Computed values

Calculations on N on Si's site with added H near the interface of SiO2 on Si0.75Ge0.25(001) strained to Si (8.1 Å into the Si0.75Ge0.25 from interface 1) with r2SCAN (remark: one site in one model; the passivant doesn't stay bonded at the defect; this method missed its lab check) yield a Si-H bond length (charge state 0) of 1.475 Å, a harmonic Si-H stretch wavenumber (charge state 0) of 2227 cm-1, an anharmonic Si-H stretch wavenumber (charge state 0) of 2119 cm-1, a harmonic Si-D stretch wavenumber (charge state 0) of 1603 cm-1 and an anharmonic Si-D stretch wavenumber (charge state 0) of 1548 cm-1. Calculations on a Si vacancy with 3 added H atoms near the HfSiO4/Si(001) interface (d = 3.1 Å into Si, interface 1: upper Si(001)/HfSiO4) with r2SCAN (remark: one site in one model; this method missed its lab check) yield a Si-H bond length (charge state 0) of 1.498 Å, a harmonic Si-H stretch wavenumber (charge state 0) of 2131 cm-1, an anharmonic Si-H stretch wavenumber (charge state 0) of 2052 cm-1, a harmonic Si-D stretch wavenumber (charge state 0) of 1533 cm-1 and an anharmonic Si-D stretch wavenumber (charge state 0) of 1493 cm-1. Calculations on an O vacancy with added H near the interface of orthorhombic Hf0.5Zr0.5O2(100) on amorphous SiO2 (5.7 Å into the amorphous SiO2 from interface 1) with r2SCAN (remark: one site in one model; this method missed its lab check) yield a Si-H bond length (charge state +1) of 1.455 Å, a harmonic Si-H stretch wavenumber (charge state +1) of 2386 cm-1, an anharmonic Si-H stretch wavenumber (charge state +1) of 2327 cm-1, a harmonic Si-D stretch wavenumber (charge state +1) of 1717 cm-1 and an anharmonic Si-D stretch wavenumber (charge state +1) of 1686 cm-1. With r2SCAN, we obtain for B_Si with additional H near the SiO2/Si(001) interface of model 2 (a-SiO2 side of interface 1, d = 0.6 Å) (remark: one site in one model; this method missed its lab check) a Si-H bond length (charge state 0) of 1.473 Å, a harmonic Si-H stretch wavenumber (charge state 0) of 2296 cm-1, an anharmonic Si-H stretch wavenumber (charge state 0) of 2240 cm-1, a harmonic Si-D stretch wavenumber (charge state 0) of 1652 cm-1 and an anharmonic Si-D stretch wavenumber (charge state 0) of 1623 cm-1. With r2SCAN, we obtain for a Si dangling bond (backed by three N) with added H near the interface of Si3N4 on GaN(1-100) (5.0 Å into the amorphous Si3N4 from interface 2) (remark: one site in one model; this method missed its lab check) a Si-H bond length (charge state 0) of 1.461 Å, a harmonic Si-H stretch wavenumber (charge state 0) of 2344 cm-1, an anharmonic Si-H stretch wavenumber (charge state 0) of 2284 cm-1, a harmonic Si-D stretch wavenumber (charge state 0) of 1686 cm-1 and an anharmonic Si-D stretch wavenumber (charge state 0) of 1655 cm-1.